DFT results

crystal  space group  system  functional  remark  formation enthalpy [eV]
Ca2Au3Zn6  P31m  neutral Zn vacancy (7-fold site), 33-atom cell, from the pure elements  optB88-vdW  doubtful: it includes the strain energy of another functional's geometry  0.99
Mg3Zn5S5Se3  P3m1  neutral Zn vacancy (site 1 of 5), 64-atom cell, from the pure elements  r²SCAN+SOC  doubtful: it includes the strain energy of another functional's geometry  3.61
trigonal HfZrSSe$_{3}$  P$\bar{3}$m1, #164  neutral Zr$_\text{Hf}$ defect, 48-atom cell, chemical potentials of the pure elements  r²SCAN+rVV10+SOC  doubtful: it includes the strain energy of another functional's geometry  -0.07
trigonal TiPt$_{4}$Se$_{5}$Te$_{5}$  P3m1, #156  neutral Ti$_\text{i}$ defect, 45-atom cell, chemical potentials of the pure elements  rVV10  -  -1.29
rhombohedral La$_{4}$Zr$_{3}$O$_{12}$  R$\bar{3}$, #148  neutral La$_\text{Zr}$ defect (site 2 of 2), 38-atom cell, chemical potentials of the pure elements  HSE  doubtful: it includes the strain energy of another functional's geometry  4.48
rhombohedral Mg$_{3}$Pd$_{4}$Sb  R$\bar{3}$m, #166  neutral V$_\text{Mg}$ defect (8-fold site), 32-atom cell, chemical potentials of the pure elements  r²SCAN-L  doubtful: it includes the strain energy of another functional's geometry  2.22
orthorhombic V$_{3}$Al  Cmmm, #65  neutral Vac$_\text{V}$ defect (next to 4 Al and 10 V), 36-atom cell, Al-rich growth conditions  WC  doubtful: it includes the strain energy of another functional's geometry  2.34
Cu7Al  Fm-3m  neutral Al-on-Cu antisite (next to 2 Al and 10 Cu), 32-atom cell, Cu-rich  HSE  doubtful: it includes the strain energy of another functional's geometry  0.44
orthorhombic TiAl$_{5}$  Cmmm, #65  neutral V$_\text{Al}$ defect (site 1 of 3), 36-atom cell, Al-rich growth conditions  GGA-PBEsol  -  1.28
monoclinic Ga$_{3}$Al$_{5}$N$_{4}$P$_{4}$  Pm, #6  neutral V$_\text{Ga}$ defect (next to 3 N), 32-atom cell, chemical potentials of the pure elements  optB86b-vdW  doubtful: it includes the strain energy of another functional's geometry  3.54
monoclinic La$_{2}$Se$_{3}$  P2$_{1}$/m, #11  neutral La$_\text{i}$ defect, 30-atom cell, Se-rich growth conditions  rVV10  doubtful: it includes the strain energy of another functional's geometry  4.41
monoclinic Ga$_{5}$Al$_{3}$As$_{6}$Sb$_{2}$  Pm, #6  neutral Al$_\text{Sb}$ defect (next to 1 Al and 3 Ga), 32-atom cell, chemical potentials of the pure elements  SevenNet-l3i5 (machine-learned potential)  -  1.20
CaPd4Au8  C2/m  neutral O interstitial, 26-atom cell, from the pure elements  MACE-MPA-0 (machine-learned potential)  -  -0.34
trigonal Hf$_{4}$S$_{2}$Se$_{5}$Te  P3m1, #156  neutral Se$_\text{S}$ defect (site 2 of 2), 48-atom cell, chemical potentials of the pure elements  r²SCAN  doubtful: it includes the strain energy of another functional's geometry  0.42
orthorhombic SrAl  Cmcm, #63  neutral C$_\text{i}$ defect, 32-atom cell, Al-rich growth conditions  OFR2  doubtful: it includes the strain energy of another functional's geometry  0.77
triclinic Sb$_{6}$S$_{2}$Se$_{4}$Te$_{3}$  P1, #1  neutral Sb$_\text{Se}$ defect (site 1 of 4), 30-atom cell, chemical potentials of the pure elements  SevenNet-l3i5+D3(BJ) (machine-learned potential)  doubtful: it relaxed to a cell whose proportions differ from the given one's by over 8%  0.73
cubic V$_{15}$Pt  Pm$\bar{3}$m, #221  neutral Vac$_\text{V}$ defect (site 1 of 4), 32-atom cell, V-rich growth conditions  GGA-PBEsol  -  2.94
tetragonal CaZn$_{4}$Ge$_{3}$  P4/mmm, #123  neutral O$_\text{i}$ defect, 32-atom cell, chemical potentials of the pure elements  BEEF-vdW  doubtful: it includes the strain energy of another functional's geometry  -0.47
CaLaPTe  R3m  neutral La-on-Ca antisite, 28-atom cell, from the pure elements  HSE  doubtful: it includes the strain energy of another functional's geometry  -0.40
orthorhombic Cs$_{2}$GeAs$_{2}$  Ibam, #72  neutral V$_\text{Ge}$ defect, 30-atom cell, chemical potentials of the pure elements  HSE  doubtful: it includes the strain energy of another functional's geometry  3.87
Cd5B3O9F  Cm  neutral Cd vacancy (next to 2 F and 4 O), 36-atom cell, from the pure elements  HSE  doubtful: it includes the strain energy of another functional's geometry  6.13
HfTiWGe6  P2  neutral Ti-on-W antisite, 36-atom cell, from the pure elements  GGA-PBEsol  -  -1.49
NiAu7  Fm-3m  neutral Au interstitial, 32-atom cell, Ni-rich  MACE-MPA-0 (machine-learned potential)  -  1.76
cubic Mg$_{2}$ZrRh  F$\bar{4}$3m, #216  neutral V$_\text{Rh}$ defect, 32-atom cell, chemical potentials of the pure elements  GGA-PBEsol  -  3.01
monoclinic Hf$_{7}$TaC$_{6}$N$_{2}$  Cm, #8  neutral V$_\text{Hf}$ defect (site 6 of 7), 48-atom cell, chemical potentials of the pure elements  r²SCAN  -  7.79
tetragonal V$_{3}$Au$_{2}$  I4/mmm, #139  neutral Vac$_\text{V}$ defect (8-fold site), 25-atom cell, Au-rich growth conditions  rVV10  -  2.31
cubic LiRh$_{4}$GaO$_{8}$  F$\bar{4}$3m, #216  neutral Ga$_\text{Rh}$ defect, 56-atom cell, chemical potentials of the pure elements  r²SCAN  -  -3.08
rhombohedral Mn$_{3}$WO$_{6}$  R$\bar{3}$, #148  neutral Mn$_\text{i}$ defect, 40-atom cell, chemical potentials of the pure elements  r²SCAN+rVV10  not the ground state; doubtful: it includes the strain energy of another functional's geometry  2.09
monoclinic Pd$_{3}$Au$_{2}$Al  C2/m, #12  neutral V$_\text{Al}$ defect, 36-atom cell, chemical potentials of the pure elements  r²SCAN+SOC  doubtful: it includes the strain energy of another functional's geometry  3.04
hexagonal PdIn  P6/mmm, #191  neutral Pd$_\text{i}$ defect, 36-atom cell, In-rich growth conditions  GGA-PBEsol  -  0.87
monoclinic ordered ZnSe$_{0.125}$Te$_{0.875}$  Cm, #8  neutral V$_\text{Te}$ defect (site 4 of 5), 32-atom cell, chemical potentials of the pure elements  PET-OMAD-S (machine-learned potential)  -  2.94
rhombohedral Ba$_{2}$Pt$_{6}$GaGe  R$\bar{3}$m, #166  neutral V$_\text{Pt}$ defect, 30-atom cell, chemical potentials of the pure elements  GGA-PBEsol  -  1.08